DFT results

Formula; Space group; System; Method; Remark; γ_surf [J/m²]
(11-20) rhombohedral PtPd2Au surface; R-3m; thickness t = 11.1 Å; HSE06; doubtful: it includes the strain energy of another functional's geometry; 1.50
(100) monoclinic In3BiSe surface; P2_1/m; thickness t = 6.5 Å; PBEsol+D3(BJ); doubtful: it includes the strain energy of another functional's geometry; 0.60
(010) monoclinic La3GaSi surface; P2_1/m; thickness t = 9.7 Å; MS1; doubtful: it includes the strain energy of another functional's geometry; 0.86
FeIr2; P-3m1; (11-20) surface, 5.3 Å film; MACE-MPA-0 (machine-learned potential); -; 2.77
(001) cubic hafnium dodecaboride surface; Fm-3m; thickness t = 3.7 Å; r2SCAN; -; 3.85
(010) monoclinic Sr2Bi2O2Te3 surface; C2/m; thickness t = 6.4 Å; WC; doubtful: it includes the strain energy of another functional's geometry; 0.72
(100) orthorhombic YMn2PN surface; Cmcm; thickness t = 7.1 Å; PET-OMat-S (machine-learned potential); -; 1.78
(100) tetragonal ScFeSi surface; P4/nmm; thickness t = 5.8 Å; PET-OMat-S (machine-learned potential); -; 1.91
(101) tetragonal Ba2La4As3N2 surface; I4/mmm; thickness t = 14.3 Å; r2SCAN+SOC; doubtful: it includes the strain energy of another functional's geometry; 0.70
(001) orthorhombic TiNi2Cu surface; Pmmn; thickness t = 13.1 Å; PBEsol; -; 2.28
ZrRhZnIn; F-43m; (110) surface, 4.6 Å film; r2SCAN; -; 1.40
(100) tetragonal Y2Au2Sn surface; P4_2/mnm; thickness t = 11.7 Å; r2SCAN; -; 1.28
(010) orthorhombic MgIn3Sn2 surface; Cmmm; thickness t = 7.1 Å; r2SCAN; -; 0.31
(100) tetragonal CsCdAs surface; P4/nmm; thickness t = 13.8 Å; PBEsol; -; 0.38
(11-20) rhombohedral InGa4P2Sb3 surface; R3m; thickness t = 4.2 Å; HSE06; doubtful: it includes the strain energy of another functional's geometry; 0.42
(110) tetragonal Ta2MoMn surface; P4/mmm; thickness t = 11.0 Å; MACE-MPA-0 (machine-learned potential); -; 2.60
(100) orthorhombic Zr2ZnN surface; Cmcm; thickness t = 8.1 Å; r2SCAN; -; 2.10
ScSi; Pnma; (001) surface, 7.9 Å film; r2SCAN; -; 1.88
(100) tetragonal AgCuTeO surface; P4/nmm; thickness t = 3.8 Å; PBEsol; -; 0.32
(010) monoclinic Y2ScIn3Se6 surface; C2/m; thickness t = 6.0 Å; PET-OMat-S (machine-learned potential); -; 0.62
(100) orthorhombic AuAg4Al surface; Cmmm; thickness t = 7.8 Å; r2SCAN+SOC; -; 1.10
(10-10) rhombohedral RhCu5 surface; R32; thickness t = 3.8 Å; MACE-MPA-0 (machine-learned potential); -; 1.60
Mg5LaY2; I4/mmm; (100) surface, 7.9 Å film; HISS; doubtful: it includes the strain energy of another functional's geometry; 0.98
ThCl4; I41/a; (100) surface, 12.9 Å film; r2SCAN; -; 0.16